Computed values

crystal  space group  case  functional  remark  substitution energy [eV]
SnGe3SeTe3  Pm  In substituting for Sn, 1 in 4  rev-vdW-DF2  -  0.1
Pd2La2O5  P42/m  gold replacing palladium (Au_Pd), site fraction 1/8  PET-OMat-S (machine-learned potential)  -  1.3
arsenic(III) selenide  C2/m  palladium replacing arsenic (Pd_As) (6-fold site), site fraction 1/12  r²SCAN  doubtful: it includes the strain energy of another functional's geometry  -0.1
Zr3O  P6322  fluorine replacing oxygen (F_O), site fraction 1/6  HSE06  -  2.0
indium(II) sulfide  -  germanium replacing indium (Ge_In) in a sheet, site fraction 1/18  PBEsol+D3(BJ)  doubtful: it includes the strain energy of another functional's geometry  1.5
SnZnAu2Sr  I-4m2  copper replacing zinc (Cu_Zn), site fraction 1/5  HSE06  -  0.3
YRh2Sn  P63/mmc  In substituting for Sn, 1 in 8  GGA-PBEsol  -  0.7
Y3Se2  P-3m1  tellurium replacing selenium (Te_Se), site fraction 1/14  HSE06  -  1.1
Na2KCsTe2  P4mm  bromine replacing tellurium (Br_Te) (site 2 of 2), site fraction 1/8  LDA  doubtful: it includes the strain energy of another functional's geometry  -0.1
RbAlPH  P63mc  As substituting for P, 1 in 18  LDA  doubtful: it includes the strain energy of another functional's geometry  0.1
orthorhombic Cu3AsS4  -  iodine replacing sulfur (I_S) (site 2 of 3), site fraction 1/16  PBEsol+D3  doubtful: it includes the strain energy of another functional's geometry  0.8
chalcopyrite silver gallium ditelluride  -  beryllium replacing gallium (Be_Ga), site fraction 1/8  HSE06  doubtful: it includes the strain energy of another functional's geometry  0.9
AlFe4Si3  P4/mmm  tin replacing aluminum (Sn_Al), site fraction 1/4  r²SCAN  -  3.0
CrTi5N6  C2/m  hafnium replacing titanium (Hf_Ti) (site 3 of 3), site fraction 1/15  r²SCAN  not the ground state; doubtful: it includes the strain energy of another functional's geometry  0.0
Sn2CaO4  Imma  gallium replacing tin (Ga_Sn) (6-fold site), site fraction 1/8  r²SCAN  -  0.2
Mg2TiIr5B2  P4/mbm  Cu substituting for Ir (4-fold site), 1 in 20  BEEF-vdW  doubtful: it includes the strain energy of another functional's geometry  1.2